Simulation summary

## cubic CsKNaSb (cesium potassium sodium antimonide) in F-43m, element: Na
PBEsol, harmonic results
1D u_rms (Na, 298 K, PBEsol): 0.228 Å

## rhombohedral La2PtI2 (lanthanum platinum iodide) in R-3m
r²SCAN+rVV10 results
ΔE_f: -1.49 eV per atom